Calculated properties

compound	case	method	IP [eV]
rubidium titanium selenide RbTiSe2	(001) surface slab, thickness ≈ 8 Å, indices referred to the ordered cell, S substituted for the outermost Se	GGA-PBEsol	3.77